Computed values

α-cristobalite SiO2(101) with 4.9 single silanols per nm², band of the skeletal bend at N bonded to two C and Sn (mixed with the Sn-N stretch of N bonded to two C and Sn; skeletal bend at Sn bonded to three N and O; one mode per cell) at the reacting site after the step O-SiMe3* + Sn(NMe2)4 → O-Sn(NMe2)3* + SiMe3(NMe2) (earlier: SiMe3(NMe2) binds at O-H and loses NMe2 as HNMe2), 1.6 nm² cell by rev-vdW-DF2 (remark: not checked against measurements; the product may have lower forms) → IIR per cell (E ⊥ surface) 0.1 km/mol